DFT results

## Y2HfGa2 (100) surface (space group P4/mbm), 7.3 Å thin film
r²SCAN+SOC results
work function: 2.98 eV

## Rh2CuAl (110) surface (space group Fm-3m), 10.4 Å thin film
HSE06 hybrid DFT results
work function: 4.91 eV

## Au2Ag12In5 (100) surface (space group C2/m), 13.1 Å thin film
r2SCAN meta-GGA results
work function: 4.26 eV

## Pd7In (space group I4/mmm), (100) surface, 7.8 Å film
vdW-DF-cx results
work function: 4.95 eV

## Au4Cu2Zn3, (001)-cut slab, ~12 Å thick, indexed on the ordered crystal's axes, outermost Au replaced by Ag
DFT (PBEsol) results
work function: 4.34 eV

## PtPd5 (space group C2/m), (100) surface, 4.5 Å film
optPBE-vdW results
work function: 5.54 eV

## Au4AgSn, (010)-cut slab, ~13 Å thick, indexed on the ordered crystal's axes, outermost Au replaced by In
TASK results
work function: 3.59 eV

## Sc2ZnAl3 (10-10) surface (space group P63/mmc), 9.2 Å thin film
r2SCAN meta-GGA results
work function: 3.64 eV

## BaCrS2 (001) surface (space group P4/nmm), 9.0 Å thin film
r²SCAN+rVV10 results
work function: 3.12 eV

## HfGe2BiO8 (100) surface (space group I-4m2), 10.2 Å thin film
DFT (PBEsol) results
work function: 6.81 eV

## ScPd, (110)-cut slab, thickness ≈ 9 Å, Y substituted for the outermost Sc
HSE06 hybrid DFT results
work function: 2.35 eV

## Pt6Ga8Si (space group R-3), (0001) surface, 10.5 Å film
DFT (PBEsol) results
work function: 4.23 eV

## Pd2Bi (110) surface (space group Cmc21), 10.1 Å thin film
r2SCAN meta-GGA results
work function: 4.30 eV

## Ti3WRu2, (110)-cut slab, thickness: approx. 9 Å
DFT (PBEsol) results
work function: 4.63 eV

## IrB3 (space group P-6m2), (11-20) surface, 5.8 Å film
DFT-LDA results
work function: 5.79 eV

## Fe9Ge (010) surface (space group C2/m), 7.9 Å thin film
r2SCAN meta-GGA results
work function: 4.73 eV

## V7Ru (space group I4/mmm), (100) surface, 4.2 Å film
vdW-DF2 results
work function: 4.79 eV

## Fe2Ir5Ni2, (001)-cut slab, film thickness ~11 Å, plane indexed on the ordered lattice
DFT (PBEsol) results
remark: not the ground state
work function: 5.17 eV

## YScIrZn (space group F-43m), (110) surface, 9.5 Å film
r2SCAN meta-GGA results
work function: 3.35 eV

## Co5Ni2, (001)-cut slab, ~11 Å thick ({210} of the parent cubic lattice), outermost Co replaced by Ru
SOGGA results
work function: 4.29 eV

## Sr2Ga2Ge (010) surface (space group C2/m), 8.4 Å thin film
DFT (PBEsol) results
work function: 3.38 eV

## Sc6AgTe2 (space group P-62m), (10-10) surface, 20.2 Å film
HSE06 hybrid DFT results
work function: 3.62 eV

## La2PtAl (space group R3m), (11-20) surface, 11.3 Å film
optPBE-vdW results
work function: 3.43 eV

## TaAu4 (110) surface (space group I4/mmm), 4.1 Å thin film
DFT (PBEsol) results
work function: 4.97 eV

## Ta3WC3 (space group R3m), (11-20) surface, 7.7 Å film
HISS results
work function: 3.98 eV

## Au3Cu (space group I4/mmm), (100) surface, 5.9 Å film
DFT (PBEsol) results
work function: 5.06 eV

## TiNb2Mo3 (010) surface (space group Amm2), 4.6 Å thin film
AM05 results
work function: 4.07 eV

## V2Ir3Al (space group P4/mmm), (110) surface, 3.9 Å film
rMS-RPBEl results
work function: 4.73 eV

## Hf2WGa2 (100) surface (space group P4/mbm), 13.8 Å thin film
DFT-LDA results
work function: 4.33 eV

## Sc3PdGa2 (101) surface (space group P4/mmm), 9.4 Å thin film
r2SCAN meta-GGA results
work function: 3.62 eV

## cubic titanium trialuminide (111) surface, 11.4 Å thin film
BLYP results
work function: 4.00 eV

## LaRhNiP2 (space group P4/nmm), (100) surface, 12.2 Å film
r2SCAN meta-GGA results
work function: 3.82 eV